Formula, Symmetry, Theory, Remark, Energy of mixing from Cs6OCl4 and Cs6OBr4 in the R-3c structure [meV/atom]
Cs12O2Br5Cl3, R32, revPBE+D3(BJ), doubtful: it includes the strain energy of another functional's geometry, 4.650